Calculated properties

4H-silicon carbide (P6_3mc), substitutional magnesium impurity at the silicon site paired with a substitutional vanadium impurity at the silicon site, 4H polytype, charge -2, spin 1/2, on the quasi-cubic site of Si and the quasi-cubic site of Si, about C1 symmetry, nucleus: Si with 4 C at 1.86 to 1.89 Å, 3.07 Å from the atom with the most spin, mean of 2 alike by HSE06 -> integrated spin magnetization in the atom's Voronoi volume 0.009 electrons, integrated s spin density inside the atomic PAW sphere 0.004 electrons, PAW-sphere p spin population of the atom 0.004 electrons
zinc-blende SiGe (F-43m), Sn on Ge's site next to a vacancy of Si, an ordered alloy, charge +1, spin 1/2, about Cs symmetry, nucleus: Si with 3 Ge at 2.39 to 2.44 Å and 1 Sn at 2.68 Å, 5.86 Å from the atom with the most spin by DD-PBE0 on HSE06 geometries (remark: sensitive to the k-mesh) -> integrated spin magnetization in the atom's Voronoi volume 0.063 electrons
monoclinic hafnia, substitutional fluorine impurity at the oxygen site paired with a substitutional silicon impurity at the hafnium site, charge 0, spin 1/2, on the O site with 3 Hf at a mean 2.08 Å, about C1 symmetry, nucleus: Si with 3 O at 1.68 to 1.72 Å, part of the defect and with the most spin by HSE06 -> integrated spin magnetization in the atom's Voronoi volume 0.598 electrons, integrated s spin density inside the atomic PAW sphere 0.201 electrons, PAW-sphere p spin population of the atom 0.166 electrons, d contribution to the site's PAW-sphere spin magnetisation 0.007 electrons
silicon, substitutional selenium paired with substitutional tellurium, charge +1, spin 1/2, about C3v symmetry, nucleus: Si with 4 Si at 2.34 to 2.36 Å, 5.79 Å from the atom with the most spin, mean of 3 alike by PBEsol on HSE06 geometries (remark: probably depends on the cell's size; sensitive to the k-mesh) -> integrated spin magnetization in the atom's Voronoi volume 0.005 electrons
baddeleyite (zirconium dioxide), substitutional fluorine impurity at the oxygen site paired with a substitutional gallium impurity at the zirconium site, charge +1, spin 1/2, on the O site with 3 Zr at a mean 2.09 Å, about C1 symmetry, nucleus: F with 2 Zr at 2.10 to 2.12 Å and 1 Ga at 2.40 Å, part of the defect, 2.78 Å from the atom with the most spin by HSE06 (remark: a lower, rearranged state exists) -> integrated spin magnetization in the atom's Voronoi volume 0.000 electrons, PAW-sphere p spin population of the atom 0.001 electrons
rutile germania, substitutional cobalt impurity at the germanium site, charge 0, spin 1/2, about D2h symmetry, nucleus: Co with 6 O at 1.87 Å, part of the defect and with the most spin by PBEsol on HSE06 geometries -> integrated spin magnetization in the atom's Voronoi volume 0.685 electrons
germanium, single vacancy paired with a fluorine interstitial defect, at the measured lattice, charge -1, spin 1, about Cs symmetry, nucleus: Ge with 3 Ge at 2.45 to 2.50 Å and 1 F at 2.74 Å, with the most spin, mean of 2 alike by DD-PBE0 on HSE06 geometries (remark: the ground state is unsure; probably depends on the cell's size) -> integrated spin magnetization in the atom's Voronoi volume 0.267 electrons